Simulation summary

At the r2SCAN+U+rVV10 level, Cs3K3MnBr8 (R-3m) shows a Curie Weiss temperature of -0.44 K.
According to r2SCAN+U+rVV10, Fe2(TeO3)Cl2 (P21/m) has a Curie Weiss temperature of -75 K.